- the reactant complex of the gas-phase ligand exchange TiHBr3 + BH3 → TiH2Br2 + BH2Br, singlet: ωB97X-D3(BJ) H–B Mayer BO (additional inter-reactant bond) 0.66, sum of Hirshfeld atomic charges Σq over the fragment from reactant 1 0.09 e